DFT results

DFT (r2SCAN) gives tetragonal yttrium oxyfluoride a mass density of 5.14 g/cm³, an E_compound − E_competing phases of 17 meV/atom and an E_coh per atom of 6.81 eV/atom. In the lab, YOF (rhombohedral, R-3m) shows a density of 5.23 g/cm³ (powder, X-ray density, X-ray diffraction).
DFT (r2SCAN) gives trigonal Ba2 K1 Na1 O8 V2 (P-3m1, #164) a mass density of 4.17 g/cm³, an E_compound − E_competing phases of 37 meV/atom and an E_coh per atom of 5.54 eV/atom.
DFT (r2SCAN) gives orthorhombic Hf2 Sb1 Th1 (Cmcm, #63) a mass density of 11.40 g/cm³, an E_coh per atom of 5.87 eV/atom and a DOS at EF of 0.715 per eV per atom.
r²SCAN+rVV10 gives monoclinic Cu2 Se4 Th1 Tl2 (C2/m, #12) a mass density of 7.89 g/cm³, an E_compound − E_competing phases of 4 meV/atom and an E_coh per atom of 4.26 eV/atom.
DFT (PBEsol) predicts that orthorhombic Ac2 As1 O2 (Cmce, #64) has a mass density of 7.79 g/cm³.
r²SCAN+rVV10 gives orthorhombic Cl4 Li2 Mg1 (Imma, #74) a mass density of 2.16 g/cm³, an E_compound − E_competing phases of -1 meV/atom and an E_coh per atom of 3.64 eV/atom.
DFT (r2SCAN) predicts that spinel magnesium gallate (Fd-3m, #227) has a mass density of 5.22 g/cm³, an E_compound − E_competing phases of 20 meV/atom and an E_coh per atom of 5.05 eV/atom. When it is measured, the density is 5.298 g/cm³ (spinel, X-ray density).
r²SCAN+rVV10 gives NiAs-type PtPb a mass density of 15.22 g/cm³, an E_compound − E_competing phases of -62 meV/atom, an E_coh per atom of 4.90 eV/atom and a DOS at EF of 0.45 per eV per atom.
r²SCAN+rVV10 predicts that PbTh3Si4O16 (P1) has a mass density of 7.30 g/cm³ and an E_coh per atom of 6.84 eV/atom.
DFT (r2SCAN) gives TaMo7N12 (Cm) a mass density of 8.37 g/cm³, an E_compound − E_competing phases of 68 meV/atom, an E_coh per atom of 5.80 eV/atom and a DOS at EF of 0.12 per eV per atom.
DFT (r2SCAN) gives tetragonal Hf1 O8 Po1 Si2 (I-4, #82) a mass density of 7.61 g/cm³, an E_compound − E_competing phases of 78 meV/atom and an E_coh per atom of 6.06 eV/atom.
DFT (r2SCAN) predicts that orthorhombic Ca3 Cl2 Ge1 O4 (Pnma, #62) has a mass density of 3.16 g/cm³, an E_compound − E_competing phases of 4 meV/atom and an E_coh per atom of 5.19 eV/atom.